Relaxed structures from a DFT study of these cases:
- an O vacancy with added N near the interface of monoclinic HfO2(001) on amorphous SiO2
- an O vacancy near the interface of monoclinic HfO2(001) on amorphous SiO2

They can include metastable forms and reference structures, such as a clean host or a free molecule. Learned potentials proposed many of the starting structures, and made any amorphous part.

A periodic cell (Hf50NO177Si39, charge +3), relaxed in r2SCAN:
267
Lattice="11.4649 0 0 0.1224 11.5557 0 0 0 26.6217" pbc="T T T"
O 0.537 4.076 0.031
O 10.479 1.836 0.084
O 2.892 8.637 0.08
O 7.944 8.849 0.108
O 3.436 11.313 0.088
O 1.197 6.73 0.207
O 6.115 4.156 0.288
O 2.778 2.287 0.504
O 9.649 5.285 0.539
O 0.595 9.302 0.49
O 7.444 0.252 0.615
Hf 5.675 11.392 0.629
O 5.498 7.009 0.705
Hf 3.588 6.778 0.872
Hf 10.001 9.014 0.944
Hf 0.774 2.23 1.185
Hf 7.738 4.497 1.2
Hf 9.121 0.785 1.37
Hf 4.696 3.184 1.35
Hf 2.396 10.09 1.527
Hf 0.136 5.58 1.551
Hf 6.829 8.002 1.652
O 1.18 0.305 1.773
O 8.283 2.69 1.796
O 3.606 4.922 1.761
O 5.835 9.729 1.887
O 10.641 7.358 2.007
O 5.461 1.459 2.37
O 10.123 10.694 2.402
O 0.908 3.767 2.528
O 7.745 6.166 2.45
O 3.278 8.343 2.579
O 10.807 1.747 2.727
O 8.612 8.67 2.725
O 6.282 4.034 2.807
O 3.833 10.963 2.786
O 1.633 6.26 2.864
O 3.514 2.845 3.212
O 10.319 5.108 3.226
O 8.127 0.552 3.279
O 1.229 9.723 3.266
O 5.858 7.565 3.469
Hf 7.12 2.286 3.635
Hf 0.327 11.548 3.622
Hf 2.617 4.616 3.667
Hf 9.501 6.96 3.674
Hf 4.822 9.342 3.721
Hf 3.96 1.053 3.998
Hf 10.858 3.35 4.108
Hf 6.307 5.688 4.129
Hf 1.768 7.928 4.11
Hf 8.664 10.303 4.07
O 1.925 0.791 4.415
O 8.848 3.023 4.491
O 4.312 5.358 4.525
O 6.647 10.019 4.46
O 11.225 7.538 4.587
O 5.851 1.299 5.045
O 1.295 3.634 5.102
O 8.202 5.912 5.106
O 10.539 10.537 5.056
O 3.652 8.235 5.21
O 11.13 1.46 5.34
O 4.348 10.719 5.346
O 6.581 3.768 5.373
O 8.952 8.377 5.38
O 2.063 6.078 5.457
O 3.582 2.082 5.903
O 1.357 8.993 5.909
O 8.272 11.301 5.943
O 10.489 4.38 5.95
O 5.946 6.63 6.021
Hf 1.579 1.748 6.254
Hf 8.485 4.025 6.277
Hf 10.855 8.628 6.312
Hf 6.268 10.979 6.25
Hf 3.937 6.355 6.365
Hf 9.9 0.408 6.684
Hf 5.305 2.745 6.689
Hf 7.703 7.326 6.725
Hf 3.094 9.667 6.733
Hf 0.766 5.045 6.757
O 8.946 2.211 7.14
O 6.743 9.13 7.097
O 2.134 11.457 7.051
O 4.444 4.577 7.239
O 11.32 6.866 7.28
O 6.196 1.057 7.686
O 1.648 3.363 7.737
O 10.852 10.277 7.667
O 8.59 5.628 7.756
O 3.977 7.937 7.916
O 4.781 10.518 7.917
O 0.079 1.307 7.952
O 7.011 3.609 7.958
O 2.415 5.868 8.069
O 9.329 8.178 8.078
O 1.898 9.297 8.468
O 8.838 0.07 8.598
O 4.266 2.438 8.556
O 11.091 4.705 8.62
O 6.641 6.982 8.594
Hf 7.897 1.838 8.874
Hf 5.725 8.807 8.854
Hf 1.055 11.147 8.851
Hf 3.359 4.221 9.005
Hf 10.167 6.481 9.011
Hf 4.659 0.588 9.269
Hf 7.041 5.142 9.287
Hf 2.285 7.542 9.334
Hf 0.162 2.91 9.358
Hf 9.407 9.815 9.364
O 2.674 0.266 9.668
O 7.407 9.521 9.743
O 9.616 2.474 9.857
O 0.436 7.109 9.935
O 5.161 4.87 10.055
O 11.287 10.113 10.244
O 6.566 0.719 10.31
O 2.008 3.24 10.336
O 7.299 3.227 10.51
O 8.707 5.461 10.53
O 5.064 10.171 10.483
O 0.427 1.016 10.557
O 2.881 5.718 10.691
O 5.158 7.617 10.706
O 9.678 7.939 10.844
O 2.318 8.683 11.036
O 4.304 1.627 11.071
O 11.2 3.938 11.239
O 8.954 10.781 11.276
Hf 2.295 1.197 11.536
N 6.304 7.154 11.495
Hf 6.994 10.504 11.511
Hf 9.188 3.567 11.576
Hf 0.162 8.264 11.74
Hf 6.104 2.182 11.813
Hf 4.586 5.827 11.852
Hf 10.758 11.52 11.868
Hf 3.912 9.462 12.008
Hf 1.518 4.588 12.052
O 6.905 8.278 12.16
Hf 8.626 6.924 12.347
O 3.035 11.113 12.346
O 4.995 3.844 12.619
O 1.427 6.874 12.622
O 11.057 9.817 12.741
O 9.622 1.668 12.767
O 2.528 2.872 12.843
O 7.207 0.682 12.859
O 7.609 3.088 13.037
O 0.726 0.641 13.115
O 9.312 5.002 13.061
O 3.944 7.657 13.078
O 5.536 10.486 13.088
O 10.525 7.057 13.192
O 3.179 5.362 13.378
O 4.756 1.53 13.613
Si 3.955 3.013 13.623
Si 8.24 1.713 13.66
O 0.422 4.707 13.66
Si 2.639 6.879 13.696
Si 10.576 5.55 13.987
Si 5.077 0.004 14.284
O 8.149 7.104 14.268
O 1.618 9.817 14.288
Si 0.892 11.311 14.476
O 10.834 11.116 15.037
O 3.789 3.401 15.126
O 3.99 10.907 15.085
O 2.215 7.404 15.154
O 8.207 1.696 15.271
O 6.191 0.239 15.395
O 8.947 9.261 15.498
O 10.363 5.365 15.558
Si 1.572 8.834 15.607
O 1.639 0.457 15.657
Si 8.271 7.783 15.735
O 11.479 8.731 15.979
Si 10.335 9.899 16.018
Si 6.901 1.399 16.268
Si 2.967 11.13 16.322
O 5.988 2.744 16.395
O 6.8 7.88 16.357
Si 4.588 3.581 16.523
O 4.756 5.175 16.682
O 2.42 9.643 16.733
O 9.122 7.032 16.914
Si 10.284 5.92 17.097
O 3.522 0.378 17.523
O 0.232 6.583 17.507
O 10.199 10.475 17.492
O 3.568 3.018 17.619
O 4.617 7.719 17.61
O 7.202 0.803 17.727
Si 6.128 8.322 17.758
O 6.37 9.909 17.836
Si 4.248 6.157 17.888
O 2.674 6.009 18.118
O 10.009 4.795 18.256
Si 3.118 1.692 18.415
O 1.536 1.63 18.687
Si 7.037 11.082 18.736
Si 1.256 6.413 18.755
O 6.714 7.681 19.138
Si 10.067 10.639 19.093
O 5.078 5.629 19.167
O 8.471 10.708 19.401
O 10.738 0.415 19.514
O 1.388 7.785 19.573
O 3.994 1.708 19.745
Si 10.749 4.437 19.703
O 0.68 5.257 19.718
Si 0.418 1.492 19.866
O 11.093 2.887 19.93
O 10.777 9.397 19.852
O 5.925 11.339 19.871
Si 6.205 6.414 20.015
O 7.452 5.456 20.324
Si 0.755 8.959 20.463
O 1.825 10.187 20.453
Si 4.842 0.757 20.729
O 9.851 4.865 20.977
O 1.217 1.056 21.231
O 5.482 6.793 21.428
O 5.899 1.67 21.526
Si 8.37 5.003 21.576
Si 2.207 11.272 21.612
O 3.82 11.545 21.615
O 5.256 4.162 21.945
O 0.559 8.5 22.013
O 7.786 3.58 22.155
Si 6.286 2.98 22.363
Si 5.049 5.67 22.512
O 8.319 6.166 22.731
O 3.551 5.786 23.048
O 1.699 10.625 23.037
Si 0.749 9.326 23.389
O 5.988 5.806 23.829
O 6.071 2.479 23.904
Si 7.381 6.567 24.003
O 10.776 9.774 23.965
O 10.129 0.68 24.31
O 1.694 4.701 24.335
O 7.115 8.133 24.267
O 11.242 2.972 24.391
Si 3.219 5.157 24.506
O 8.275 10.401 24.492
O 3.532 1.405 24.572
O 1.346 8.384 24.571
O 10.684 5.481 24.751
Si 9.806 10.749 24.785
Si 4.806 2.416 24.876
O 4.112 3.864 24.932
Si 0.326 4.351 25.035
Si 11.084 1.602 25.178
Si 7.275 9.393 25.275
O 8.109 5.992 25.354
O 1.117 1.069 25.68
O 3.467 6.213 25.657
O 5.936 10.173 25.705
Si 9.667 6.188 25.775
Si 2.756 1.081 25.956
O 10.13 7.696 26.015
Si 1.392 8.207 26.165
O 5.207 1.811 26.36
O 9.968 10.765 26.416

A periodic cell (Hf50NO177Si39, charge +5), relaxed in HSE06:
267
Lattice="11.4649 0 0 0.1224 11.5557 0 0 0 26.6217" pbc="T T T"
O 10.449 1.85 0.001
O 2.883 8.652 0.027
O 3.406 11.323 0.041
O 7.934 8.907 0.078
O 6.024 4.157 0.215
O 1.211 6.74 0.203
O 2.733 2.296 0.438
O 0.586 9.309 0.424
O 7.419 0.305 0.527
Hf 5.661 11.421 0.519
O 9.651 5.29 0.559
O 5.514 7.019 0.668
Hf 3.597 6.803 0.788
Hf 9.992 9.047 0.872
Hf 0.737 2.266 1.102
Hf 7.654 4.569 1.088
Hf 9.086 0.839 1.277
Hf 4.622 3.208 1.268
Hf 0.114 5.609 1.502
Hf 2.369 10.117 1.46
Hf 6.818 8.055 1.601
O 1.152 0.336 1.713
O 8.233 2.759 1.706
O 3.565 4.97 1.722
O 5.799 9.774 1.823
O 10.626 7.399 1.963
O 5.423 1.522 2.315
O 10.088 10.75 2.331
O 7.728 6.218 2.398
O 0.881 3.804 2.471
O 3.252 8.389 2.533
O 10.78 1.795 2.655
O 6.257 4.113 2.729
O 8.595 8.717 2.689
O 3.79 11.002 2.747
O 1.592 6.296 2.851
O 3.465 2.887 3.14
O 8.091 0.61 3.182
O 10.32 5.17 3.211
O 1.199 9.766 3.203
O 5.838 7.622 3.418
Hf 0.184 0.032 3.53
Hf 7.094 2.35 3.51
Hf 2.595 4.665 3.598
Hf 9.494 7.007 3.605
Hf 4.801 9.394 3.644
Hf 3.929 1.107 3.916
Hf 10.833 3.395 4.032
Hf 1.75 7.976 4.04
Hf 8.645 10.377 3.981
Hf 6.297 5.746 4.055
O 1.894 0.844 4.368
O 8.817 3.075 4.424
O 6.628 10.082 4.407
O 4.296 5.409 4.492
O 11.206 7.626 4.531
O 5.817 1.377 4.974
O 10.502 10.609 4.989
O 1.259 3.703 5.055
O 8.179 5.982 5.054
O 3.633 8.305 5.164
O 11.11 1.53 5.276
O 6.55 3.848 5.288
O 4.339 10.791 5.293
O 2.042 6.148 5.423
O 8.944 8.433 5.381
O 3.55 2.173 5.823
O 8.245 11.427 5.829
O 10.459 4.418 5.895
O 1.347 9.066 5.855
O 5.948 6.715 5.99
Hf 6.26 11.095 6.141
Hf 1.558 1.834 6.159
Hf 8.464 4.095 6.174
Hf 10.861 8.672 6.246
Hf 3.933 6.42 6.278
Hf 9.873 0.492 6.573
Hf 5.273 2.845 6.581
Hf 3.078 9.767 6.641
Hf 0.708 5.132 6.684
Hf 7.713 7.386 6.673
O 1.996 -0.001 7.009
O 8.942 2.298 7.097
O 6.794 9.249 7.058
O 4.431 4.666 7.236
O 11.195 6.89 7.185
O 6.136 1.166 7.609
O 10.801 10.361 7.603
O 1.615 3.448 7.711
O 8.51 5.71 7.695
O 6.976 3.651 7.841
O 0.039 1.377 7.906
O 3.987 8.027 7.856
O 4.77 10.609 7.883
O 2.391 5.95 8.004
O 9.281 8.209 8.192
O 1.898 9.403 8.382
O 8.732 0.135 8.453
O 4.192 2.522 8.47
O 11.068 4.759 8.586
O 6.534 7.058 8.657
Hf 5.756 8.912 8.709
Hf 7.844 1.914 8.761
Hf 1.015 11.22 8.762
Hf 3.236 4.269 8.912
Hf 10.123 6.487 9.053
Hf 4.562 0.722 9.153
Hf 6.981 5.154 9.165
Hf 2.309 7.65 9.169
Hf 9.358 9.969 9.237
Hf 0.077 2.948 9.313
O 2.626 0.298 9.627
O 0.442 7.327 9.671
O 7.408 9.54 9.738
O 9.543 2.506 9.837
O 5.113 4.979 10.055
O 6.433 0.722 10.226
O 11.249 10.123 10.179
O 1.908 3.225 10.327
O 8.637 5.366 10.34
O 7.173 3.231 10.394
O 0.35 1.014 10.544
O 5.062 9.855 10.537
O 2.804 5.655 10.671
O 2.396 8.665 10.939
O 4.238 1.669 11
O 8.919 10.88 11.145
O 11.102 4.024 11.186
O 9.987 7.477 11.196
Hf 6.956 10.637 11.409
Hf 2.229 1.214 11.478
Hf 9.098 3.685 11.473
Hf 0.307 8.409 11.487
O 5.951 7.26 11.586
Hf 6.033 2.231 11.744
Hf 4.43 5.682 11.833
Hf 10.7 11.516 11.884
Hf 1.392 4.508 12.06
N 7.071 7.37 12.11
Hf 3.869 9.504 12.096
O 7.512 8.504 12.244
O 2.989 11.138 12.296
O 1.207 6.819 12.549
O 4.903 3.837 12.619
O 9.585 1.66 12.733
O 10.889 9.694 12.652
O 7.153 0.759 12.768
O 2.495 2.801 12.826
O 7.583 3.153 12.918
O 3.791 7.553 12.916
O 5.553 10.481 13.045
O 0.662 0.514 13.124
Hf 9.252 6.944 13.098
O 9.475 4.924 13.215
O 3.008 5.304 13.321
O 4.752 1.531 13.566
Si 8.203 1.782 13.586
Si 3.891 2.964 13.645
Si 2.465 6.823 13.6
O 0.49 4.339 13.781
Si 5.104 0.022 14.249
O 1.571 9.686 14.239
O 10.743 6.7 14.294
Si 10.701 5.063 14.424
Si 0.836 11.176 14.482
O 8.065 7.18 14.581
O 10.793 10.918 15.032
O 3.976 10.959 14.994
O 3.773 3.417 15.124
O 2.195 7.322 15.085
O 8.15 1.778 15.186
O 6.222 0.236 15.341
Si 1.631 8.755 15.619
O 1.579 0.306 15.661
O 10.38 4.577 15.908
O 9.059 9.091 15.976
Si 8.383 7.614 16.12
Si 6.897 1.419 16.232
O 0.162 8.727 16.232
Si 10.449 9.852 16.24
Si 2.991 11.082 16.288
O 5.939 2.72 16.377
Si 4.55 3.565 16.555
O 2.619 9.538 16.627
O 4.732 5.145 16.763
O 6.953 7.644 16.789
O 9.297 6.624 16.994
Si 10.386 5.473 17.3
O 3.485 0.348 17.495
O 0.372 6.152 17.518
O 3.527 2.957 17.616
O 10.445 10.674 17.591
O 7.241 0.8 17.661
O 4.651 7.703 17.751
O 6.4 9.91 17.82
Si 4.343 6.124 18.021
Si 6.138 8.333 17.983
Si 3.1 1.637 18.439
O 2.8 5.931 18.377
O 10.086 4.561 18.599
Si 7.094 11.093 18.696
O 1.535 1.588 18.783
Si 1.312 6.298 18.845
O 5.316 5.622 19.2
Si 10.141 10.733 19.182
O 8.53 10.735 19.341
O 1.285 7.787 19.431
O 6.674 7.861 19.435
O 10.736 0.496 19.734
O 4.018 1.627 19.737
O 6.01 11.344 19.842
O 10.799 9.456 19.91
Si 10.874 4.384 20.04
O 0.745 5.29 19.962
Si 0.517 1.463 20.058
Si 6.3 6.468 20.163
O 11.324 2.886 20.34
Si 0.774 8.924 20.436
O 7.602 5.588 20.468
O 1.907 10.094 20.45
Si 4.904 0.707 20.718
O 1.373 0.939 21.336
O 9.94 4.843 21.268
O 5.93 1.652 21.512
O 5.486 6.772 21.53
Si 2.339 11.133 21.633
O 3.944 11.42 21.604
Si 8.421 5.007 21.733
O 5.26 4.139 21.931
O 0.59 8.42 21.971
O 7.782 3.571 22.195
Si 6.288 2.961 22.352
Si 5.026 5.616 22.546
O 8.311 6.109 22.936
O 3.507 5.738 23.005
O 1.831 10.469 23.042
Si 0.788 9.242 23.345
O 6.025 2.475 23.888
O 5.92 5.726 23.902
O 10.836 9.774 23.908
Si 7.289 6.506 24.123
O 10.112 0.668 24.23
O 11.226 2.968 24.323
O 1.599 4.786 24.296
O 7.037 8.076 24.329
O 8.303 10.322 24.392
O 3.489 1.374 24.51
Si 3.144 5.148 24.461
O 1.317 8.279 24.537
O 10.558 5.441 24.73
Si 9.822 10.724 24.694
Si 4.737 2.408 24.816
O 3.993 3.828 24.891
Si 0.251 4.357 24.98
Si 11.056 1.596 25.098
Si 7.272 9.397 25.223
O 8.003 5.962 25.52
O 1.081 1.075 25.631
O 3.454 6.197 25.606
O 5.945 10.208 25.622
Si 9.609 6.174 25.79
Si 2.717 1.08 25.897
O 10.078 7.68 25.99
Si 1.387 8.198 26.125
O 5.134 1.811 26.305
O 9.955 10.771 26.331
O 0.491 4.091 26.596

A periodic cell (Hf50NO177Si39, charge +4, net moment 1 μB), relaxed in HSE06:
267
Lattice="11.4649 0 0 0.1224 11.5557 0 0 0 26.6217" pbc="T T T"
O 0.526 4.088 0.028
O 10.475 1.846 0.08
O 2.893 8.648 0.08
O 7.947 8.858 0.101
O 3.43 11.326 0.088
O 1.216 6.743 0.226
O 6.105 4.15 0.292
O 2.774 2.299 0.501
O 9.639 5.295 0.543
O 0.597 9.309 0.484
O 7.439 0.271 0.611
Hf 5.679 11.398 0.591
O 5.506 7.012 0.711
Hf 3.594 6.788 0.845
Hf 10.005 9.024 0.929
Hf 0.77 2.246 1.172
Hf 7.722 4.514 1.196
Hf 4.679 3.195 1.339
Hf 9.115 0.802 1.359
Hf 0.125 5.596 1.545
Hf 2.389 10.103 1.52
Hf 6.827 8.023 1.645
O 1.176 0.32 1.774
O 8.273 2.708 1.798
O 3.601 4.944 1.768
O 5.822 9.743 1.877
O 10.637 7.374 2.017
O 5.45 1.487 2.372
O 10.112 10.714 2.4
O 0.895 3.787 2.524
O 7.74 6.185 2.458
O 3.265 8.359 2.581
O 10.808 1.765 2.719
O 8.609 8.685 2.724
O 6.284 4.059 2.807
O 3.82 10.973 2.789
O 1.613 6.268 2.879
O 3.496 2.859 3.197
O 10.31 5.124 3.224
O 8.121 0.57 3.27
O 1.217 9.736 3.255
O 5.854 7.583 3.465
Hf 0.198 0.003 3.602
Hf 7.113 2.301 3.611
Hf 2.612 4.631 3.651
Hf 9.495 6.971 3.664
Hf 4.812 9.354 3.703
Hf 3.948 1.07 3.981
Hf 10.85 3.366 4.096
Hf 6.3 5.708 4.125
Hf 1.756 7.942 4.099
Hf 8.654 10.323 4.056
O 1.915 0.806 4.416
O 8.842 3.041 4.491
O 4.306 5.375 4.535
O 6.64 10.037 4.457
O 11.215 7.553 4.598
O 5.837 1.318 5.04
O 1.278 3.656 5.103
O 8.19 5.933 5.121
O 10.524 10.553 5.053
O 3.639 8.253 5.213
O 11.125 1.475 5.33
O 4.343 10.733 5.335
O 6.575 3.784 5.363
O 8.945 8.387 5.394
O 2.057 6.097 5.463
O 3.572 2.11 5.883
O 10.481 4.409 5.942
O 1.349 9.022 5.894
O 8.264 11.328 5.929
O 5.945 6.654 6.033
Hf 1.575 1.77 6.228
Hf 6.262 11.014 6.221
Hf 8.482 4.047 6.254
Hf 10.853 8.656 6.295
Hf 3.935 6.375 6.351
Hf 9.892 0.432 6.663
Hf 5.294 2.771 6.667
Hf 0.752 5.073 6.744
Hf 7.701 7.345 6.734
Hf 3.082 9.699 6.71
O 8.947 2.233 7.134
O 6.744 9.158 7.103
O 2.127 11.484 7.053
O 4.439 4.6 7.25
O 11.315 6.897 7.298
O 6.18 1.086 7.677
O 1.638 3.398 7.739
O 10.833 10.305 7.663
O 8.573 5.65 7.784
O 0.073 1.332 7.943
O 7.005 3.621 7.933
O 3.971 7.97 7.925
O 4.776 10.544 7.897
O 2.413 5.895 8.066
O 9.32 8.193 8.107
O 1.875 9.319 8.446
O 4.238 2.451 8.53
O 8.822 0.088 8.585
O 11.076 4.723 8.616
O 6.617 7.006 8.639
Hf 7.886 1.857 8.837
Hf 5.719 8.85 8.816
Hf 1.032 11.17 8.834
Hf 3.32 4.218 8.971
Hf 10.179 6.504 9.009
Hf 4.623 0.611 9.244
Hf 0.139 2.922 9.348
Hf 7.027 5.135 9.267
Hf 2.262 7.581 9.291
Hf 9.396 9.849 9.353
O 2.654 0.269 9.667
O 7.394 9.546 9.747
O 9.601 2.496 9.852
O 0.445 7.121 9.935
O 5.159 4.881 10.067
O 11.27 10.126 10.236
O 6.538 0.746 10.285
O 1.978 3.224 10.337
O 7.285 3.223 10.475
O 5.04 10.185 10.472
O 0.405 1.022 10.553
O 8.611 5.474 10.616
O 2.873 5.662 10.694
O 5.157 7.67 10.806
O 9.734 7.876 10.916
O 4.29 1.643 11.047
O 2.323 8.677 11.022
O 11.177 3.973 11.23
O 8.94 10.789 11.265
Hf 6.971 10.614 11.45
Hf 2.278 1.2 11.52
N 6.221 7.206 11.515
Hf 9.174 3.569 11.561
Hf 0.191 8.258 11.747
Hf 6.078 2.224 11.792
Hf 4.518 5.757 11.84
Hf 10.748 11.512 11.87
O 6.994 8.129 11.99
Hf 3.89 9.481 12.016
Hf 1.495 4.558 12.051
O 3.052 11.133 12.351
Hf 8.781 6.84 12.467
O 4.966 3.83 12.629
O 1.436 6.824 12.592
O 11.041 9.8 12.728
O 7.18 0.729 12.825
O 9.597 1.675 12.751
O 2.522 2.846 12.839
O 7.599 3.12 13.007
O 3.931 7.617 13.047
O 0.72 0.604 13.101
O 9.391 4.951 13.119
O 5.579 10.447 13.064
O 10.604 7.004 13.323
O 3.166 5.325 13.374
O 4.756 1.507 13.59
Si 8.22 1.746 13.645
Si 3.937 2.975 13.637
O 0.485 4.635 13.712
Si 2.631 6.845 13.685
Si 10.655 5.468 14.073
O 8.133 7.127 14.289
O 1.623 9.77 14.259
Si 5.227 11.539 14.26
Si 0.898 11.267 14.459
O 10.852 11.074 15.038
O 3.79 3.37 15.132
O 2.211 7.372 15.133
O 4.021 10.879 15.051
O 8.19 1.722 15.249
O 6.216 0.232 15.362
O 1.665 0.414 15.615
O 10.403 5.265 15.625
Si 1.593 8.808 15.599
O 8.983 9.226 15.557
Si 8.289 7.762 15.783
O 11.515 8.718 16.01
Si 10.37 9.88 16.053
Si 6.902 1.39 16.263
Si 2.996 11.105 16.29
O 5.977 2.721 16.399
O 6.821 7.859 16.393
Si 4.579 3.557 16.538
O 4.739 5.149 16.691
O 2.469 9.614 16.694
O 9.14 6.961 16.913
Si 10.304 5.862 17.149
O 3.528 0.363 17.489
O 0.244 6.544 17.541
O 10.254 10.484 17.511
O 3.559 2.989 17.623
O 4.632 7.69 17.624
O 7.21 0.776 17.706
Si 6.133 8.304 17.787
Si 4.259 6.131 17.909
O 6.373 9.89 17.852
O 2.69 5.992 18.159
O 10.025 4.755 18.31
Si 3.118 1.655 18.411
O 1.542 1.584 18.695
Si 7.054 11.066 18.736
Si 1.269 6.389 18.791
Si 10.089 10.635 19.111
O 5.116 5.599 19.163
O 6.727 7.667 19.158
O 8.49 10.695 19.385
O 10.743 0.409 19.552
O 1.389 7.769 19.591
O 4.004 1.659 19.73
Si 10.774 4.41 19.754
O 0.694 5.244 19.762
Si 0.442 1.467 19.893
O 10.791 9.39 19.865
O 5.959 11.331 19.879
O 11.137 2.869 19.973
Si 6.225 6.393 20.025
O 7.474 5.445 20.339
Si 0.763 8.945 20.479
O 1.843 10.16 20.467
Si 4.859 0.733 20.729
O 9.866 4.833 21.018
O 1.251 1.028 21.244
O 5.484 6.777 21.422
O 5.898 1.665 21.522
Si 8.38 4.983 21.595
Si 2.236 11.243 21.621
O 3.847 11.514 21.616
O 5.265 4.156 21.952
O 0.556 8.492 22.026
O 7.787 3.565 22.168
Si 6.287 2.969 22.363
Si 5.051 5.662 22.509
O 8.323 6.149 22.744
O 3.55 5.774 23.036
O 1.728 10.601 23.045
Si 0.76 9.32 23.393
O 5.982 5.819 23.827
O 6.06 2.466 23.9
Si 7.38 6.566 23.999
O 10.797 9.787 23.976
O 10.132 0.689 24.309
O 1.689 4.706 24.337
O 7.128 8.133 24.26
O 11.236 2.982 24.39
Si 3.215 5.154 24.493
O 8.288 10.398 24.479
O 3.52 1.409 24.568
O 1.346 8.375 24.577
O 10.68 5.488 24.756
Si 9.814 10.757 24.778
Si 4.794 2.416 24.865
O 4.105 3.863 24.928
Si 0.32 4.359 25.03
Si 11.08 1.615 25.175
Si 7.287 9.394 25.259
O 8.103 5.998 25.357
O 3.468 6.209 25.644
O 1.113 1.097 25.692
O 5.949 10.174 25.688
Si 9.659 6.19 25.775
Si 2.754 1.094 25.956
O 10.133 7.691 26.029
Si 1.395 8.212 26.166
O 5.187 1.812 26.352
O 9.963 10.775 26.412
